DFT (r2SCAN) gives the point defect Ba_La (6-fold site) in rhombohedral La4Ti3O12 (space group R-3) (substituted fraction x = 1/12) (remark: doubtful: a label or description may not fit the structure that was computed) a ⟨d⟩ from the doped site to its 6 NNs of 2.677 Å.

DFT (r2SCAN) predicts that the point defect F_N in hexagonal NbMoN2 (space group P6_3/mmc) (25% F doping) (remark: doubtful: the result may have an error that comes from the set-up or the analysis) has a ⟨d⟩ from the doped site to its 6 NNs of 2.523 Å.

DFT (r2SCAN) predicts that O substituting for C (site 3 of 3) in Ti3V3C5N (space group P4/mmm) (1 in 20) (remark: doubtful) has a ⟨d⟩ from the doped site to its 6 NNs of 2.186 Å.

DFT (r2SCAN) gives the point defect Au_Bi in rhombohedral BFO (space group R3c) (substituted fraction x = 1/8) (remark: doubtful: the result may have an error that comes from the set-up or the analysis) a ⟨d⟩ from the doped site to its 6 NNs of 2.301 Å.

DFT (r2SCAN) predicts that Si substituting for Ga in Ba2GaSn6 (space group Fm-3m) (1 in 4) (remark: doubtful: the k-mesh, or the interpolation on it, may be too coarse) has a ⟨d⟩ from the doped site to its 6 NNs of 2.951 Å and a per-atom volume change ΔV/V_0 of -0.893 %.

hybrid DFT (HSE06) gives the point defect Ru_Pb (site 2 of 2) in orthorhombic lead(II,IV) oxide (space group Pbam) (substituted fraction x = 1/12) (remark: doubtful: the result may have an error that comes from the set-up or the analysis) a ⟨d⟩ from the doped site to its 6 NNs of 2.359 Å.

DFT (r2SCAN) gives the point defect O_C in hexagonal Mo2Ga2C (space group P6_3/mmc) (25% O doping) (remark: doubtful: the cells may differ in a second way, such as a distortion that only some of them made, so their differences needn't come from the stated change) a ⟨d⟩ from the doped site to its 6 NNs of 2.402 Å and a per-atom volume change ΔV/V_0 of -0.458 %.

DFT (r2SCAN) gives the point defect Zr_Ta (site 3 of 3) in rhombohedral Ta3WO6 (space group R3) (substituted fraction x = 1/12) a ⟨d⟩ from the doped site to its 6 NNs of 2.140 Å.

hybrid DFT (HSE06) predicts that a vanadium-for-magnesium substitution in orthorhombic magnesium aluminum oxide (space group Cmcm) (substituted fraction x = 1/10) (remark: doubtful: the result may have an error that comes from the set-up or the analysis) has a ⟨d⟩ from the doped site to its 6 NNs of 2.158 Å.

DFT (r2SCAN) predicts that the point defect Al_Sn (site 1 of 2) in monoclinic MgPbSn2Te4 (space group P2/m) (substituted fraction x = 1/8) (remark: doubtful: the k-mesh, or the interpolation on it, may be too coarse) has a ⟨d⟩ from the doped site to its 6 NNs of 3.189 Å.

DFT (PBEsol) predicts that the point defect Co_In in monoclinic indium germanate (substituted fraction x = 1/6) (remark: doubtful: the run may have ended in a false, metastable or unconverged electronic or spin state) has a ⟨d⟩ from the doped site to its 6 NNs of 2.021 Å and a per-atom volume change ΔV/V_0 of -2.701 %.

DFT (PBEsol) gives Sc substituting for Ti in TiGaF5 (space group C2/c) (1 in 4) a ⟨d⟩ from the doped site to its 6 NNs of 2.026 Å and a per-atom volume change ΔV/V_0 of -0.118 %.

DFT (r2SCAN) gives Cs substituting for Na (site 2 of 2) in Na2SrSnI6 (space group R3) (1 in 6) a ⟨d⟩ from the doped site to its 6 NNs of 3.854 Å and a per-atom volume change ΔV/V_0 of 3.981 %.

DFT (PBEsol) predicts that the point defect Sc_Ba (6-fold site) in monoclinic barium orthotitanate (space group P2_1/c) (substituted fraction x = 1/8) (remark: doubtful: a label or description may not fit the structure that was computed) has a ⟨d⟩ from the doped site to its 6 NNs of 2.452 Å.

DFT (r2SCAN) predicts that the point defect W_Sc in hexagonal scandium monotelluride (space group P6_3/mmc) (6.25% W doping) (remark: doubtful: the result may have an error that comes from the set-up or the analysis) has a ⟨d⟩ from the doped site to its 6 NNs of 2.902 Å.

DFT (r2SCAN) predicts that Cd substituting for Bi (site 1 of 2) in MnBi2GeS6 (space group R3) (1 in 6) (remark: not the ground state) has a ⟨d⟩ from the doped site to its 6 NNs of 2.734 Å.

DFT (r2SCAN) gives the point defect Ir_Pt in tetragonal SrPt2Cd4 (space group P4_2/mnm) (substituted fraction x = 1/8) a ⟨d⟩ from the doped site to its 6 NNs of 2.743 Å and a per-atom volume change ΔV/V_0 of -0.233 %.

DFT (r2SCAN) gives the point defect Os_Fe in monoclinic V4FeGe3 (space group C2/c) (substituted fraction x = 1/4) (remark: doubtful: the cells may be in different spin or electronic states, so their differences needn't come from the stated change) a ⟨d⟩ from the doped site to its 6 NNs of 2.514 Å and a per-atom volume change ΔV/V_0 of 0.709 %.

DFT (r2SCAN) predicts that Si substituting for Sn (site 2 of 2) in AgSn4Sb5 (space group I4/mmm) (1 in 20) has a ⟨d⟩ from the doped site to its 6 NNs of 2.829 Å.

DFT (r2SCAN) gives Au substituting for Ti in cubic SrTiO3 (space group Pm-3m) (12.5% Au) (remark: doubtful: the cell's symmetry or starting geometry may have kept it from a lower structure) a ⟨d⟩ from the doped site to its 6 NNs of 2.030 Å.

DFT (r2SCAN) predicts that the point defect Re_Ca in rock-salt quicklime (substituted fraction x = 1/16) (remark: doubtful: the cell's symmetry or starting geometry may have kept it from a lower structure) has a ⟨d⟩ from the doped site to its 6 NNs of 2.288 Å.

DFT (r2SCAN) predicts that As substituting for N (site 6 of 7) in Sc3In2Ga2N7 (space group R3m) (14.3% As) has a ⟨d⟩ from the doped site to its 6 NNs of 3.015 Å and a per-atom volume change ΔV/V_0 of 19.12 %.

DFT (r2SCAN) predicts that the point defect Co_Fe in rhombohedral FeZnSn2O6 (space group R3) (substituted fraction x = 1/4) has a ⟨d⟩ from the doped site to its 6 NNs of 2.151 Å.

r2SCAN+D3(BJ) predicts that Bi substituting for Sb (site 2 of 3) in SbS (space group P-3m1) (1 in 18) has a ⟨d⟩ from the doped site to its 6 NNs of 2.844 Å.

DFT (r2SCAN) predicts that the point defect Si_Ga in triclinic Rb3GaF6 (space group P-1) (substituted fraction x = 1/4) has a ⟨d⟩ from the doped site to its 6 NNs of 1.705 Å and a per-atom volume change ΔV/V_0 of 0.979 %.

DFT (r2SCAN) predicts that the point defect Sb_Ge (site 1 of 2) in rhombohedral CuInGe2O6 (space group R3) (substituted fraction x = 1/8) (remark: doubtful: two programs disagree under PBEsol) has a ⟨d⟩ from the doped site to its 6 NNs of 2.039 Å.

DFT (r2SCAN) predicts that the point defect Zn_Cd (site 3 of 3) in rhombohedral Cd7S4Se3 (space group R3) (substituted fraction x = 1/14) (remark: doubtful: the result may have an error that comes from the set-up or the analysis) has a ⟨d⟩ from the doped site to its 6 NNs of 2.775 Å.

DFT (r2SCAN) predicts that the point defect W_Zr in Ruddlesden-Popper Ba2ZrO4 (space group I4/mmm) (substituted fraction x = 1/5) (remark: doubtful: the run may have ended in a false, metastable or unconverged electronic or spin state) has a ⟨d⟩ from the doped site to its 6 NNs of 2.034 Å.

DFT (r2SCAN) gives Sn substituting for Ti in ZrTi2H4 (space group Fd-3m) (1 in 16) a ⟨d⟩ from the doped site to its 6 NNs of 2.885 Å and a per-atom volume change ΔV/V_0 of -0.112 %.

DFT (PBEsol) gives the point defect Cd_Zn in monoclinic Ag2ZnF5 (space group Cc) (substituted fraction x = 1/4) a ⟨d⟩ from the doped site to its 6 NNs of 2.282 Å and a per-atom volume change ΔV/V_0 of 4.096 %.

hybrid DFT (HSE06) predicts that the point defect Sb_Mg in tetragonal RbKMgCl4 (space group I4mm) (substituted fraction x = 1/5) has a ⟨d⟩ from the doped site to its 6 NNs of 2.867 Å and a per-atom volume change ΔV/V_0 of 5.724 %.

DFT (r2SCAN) predicts that the point defect Co_V in trigonal V2AlF9 (space group P-3m1) (substituted fraction x = 1/6) (remark: doubtful: the run may have ended in a false, metastable or unconverged electronic or spin state) has a ⟨d⟩ from the doped site to its 6 NNs of 1.988 Å.